First-principles data

V2GaC MAX phase; PBEsol + Boltzmann transport (remark: the same calculation in r2SCAN missed its lab check); phonon-limited resistivity at 373 K (along a): 19.9 μΩ cm; phonon-limited resistivity at 373 K (along c): 43.2 μΩ cm; phonon-limited resistivity at 373 K (averaged over directions): 24.2 μΩ cm
CaPd2P2 (No. 139); r2SCAN + Boltzmann transport (remark: this method missed its lab check); phonon-limited resistivity at 373 K (along a): 40.0 μΩ cm; phonon-limited resistivity at 373 K (along c): 15.1 μΩ cm; phonon-limited resistivity at 373 K (averaged over directions): 25.8 μΩ cm